First-principles data

Q: What does r²SCAN give for a Ga atom (bonded to 4 O; 3.88 Å from the defect) at an O vacancy (charge 0; the missing O was bonded to 1 In, 2 Ga and 1 Zn; nearest metals Ga at 1.6 Å, In at 2.1 Å, Ga at 2.2 Å, Zn at 2.5 Å and Ga at 2.9 Å) in reduced-density amorphous InGaZnO<sub>4</sub> (ρ = 4.75 g cm⁻³) (remark: not checked against measurements; a learned potential made the glass; with the core hole its sign may differ)?
A: The initial-state Ga 1s binding-energy shift (relative to its element's mean in the defect-free film) is -0.25 eV and the initial-state Ga 1s binding-energy shift (relative to the same atom without the defect) is -0.15 eV.